## Ti3IrCo2 (P-3m1), (10-10) face, 11.0 Å thick layer
vdW-DF-cx results
remark: doubtful
work function: 3.60 eV

## BaRhPd2Ga4 (R-3m), (11-20) face, 10.6 Å thick layer
DFT (r2SCAN) results
work function: 3.77 eV

## BaAg3Sb2 (C2/m), (1 0 0) face, 7.9 Å thick layer
hybrid DFT (HSE06) results
work function: 3.45 eV

## Ti4Ir3 (P-1), (0 0 1) face, 11.7 Å thick layer
DFT (r2SCAN) results
work function: 4.06 eV

## Nb2W2Mo3 (C2/m), (1 0 0) face, 5.0 Å thick layer
DFT (r2SCAN) results
work function: 4.02 eV

## Ti4AuInC2 (P-6m2), (11-20) surface, 6.1 Å film
DFT (r2SCAN) results
work function: 3.55 eV

## TaPt2 (Cmcm), (001) surface, 4.7 Å film
DFT (r2SCAN) results
work function: 4.76 eV

## TaPtS2Se2, chlorine atom occupying a selenium lattice site (next to 2 Pt and 1 Ta) in a sheet, 25% Cl-doped
SOGGA results
remark: doubtful
work function: 5.16 eV

## Hf4ZrCo5 (P4/mmm), (1 1 0) face, 6.6 Å thick layer
hybrid DFT (HSE06) results
remark: doubtful
work function: 4.04 eV

## Au3Cu (R-3m), (11-20) surface, 8.5 Å film
DFT (r2SCAN) results
work function: 4.90 eV

## ZrCuAl (P-62m), (10-10) face, 11.3 Å thick layer
DFT (r2SCAN) results
work function: 3.54 eV

## Mg5Ga2 (C2/c), (0 0 1) face, 11.3 Å thick layer
DFT-LDA results
work function: 3.58 eV

## SrAg2GeSi (I4mm), (1 0 0) face, 4.4 Å thick layer
DFT (r2SCAN) results
work function: 3.29 eV

## HfRuSi (Pnma), (010) surface, 4.0 Å film
vdW-DF-cx results
work function: 4.49 eV

## MgTi (P4/nmm), (1 0 1) face, 16.4 Å thick layer
hybrid DFT (HSE06) results
work function: 3.59 eV

## Hf2ZrNbS8 (Pm), sheet, 2 layers
HISS+SOC results
work function: 5.48 eV